Simulation summary

Hf_{Al}-Si_{Al} in theta-Al2O3 (charge -1, Cs symmetry, atom: the defect's Si, with 4 O as neighbours) was studied in r²SCAN, where its on-site force constant along the stiffest axis (all other atoms fixed) equals 28.1 eV/Å², its on-site IFC (intermediate axis, other atoms fixed) equals 25.1 eV/Å² and its lowest eigenvalue of the single-atom Hessian (all other atoms frozen) equals 23.7 eV/Å².